near-interface V_O–N defect in the o-Hf0.5Zr0.5O2(100)/a-Al2O3 stack, 0.7 Å into the a-Al2O3 from interface 1 | HISS (remark: one site in one model; the defect moves or rebonds away from this site; includes a wider rearrangement of the stack; the same calculation in HSE06 missed its lab check) | trap level E_t(+2/+1) referenced to E_V of orthorhombic Hf0.5Zr0.5O2 2.51 eV | trap level E_t(+1/-1) referenced to E_V of orthorhombic Hf0.5Zr0.5O2 3.31 eV